HfO₂ (space group Pca2₁), Sr–H defect pair (Sr_Hf–Hᵢ), q = 0, S = 1/2, approximately C1 symmetry
functional: DFT-HSE06
remark: this charge is never the stable one; the electron may be partly the host's own
net spin on all the H atoms: 0.00 electrons
net spin on all the Hf atoms: -0.02 electrons
net spin on all the O atoms: 1.00 electrons
net spin on all the Sr atoms: 0.02 electrons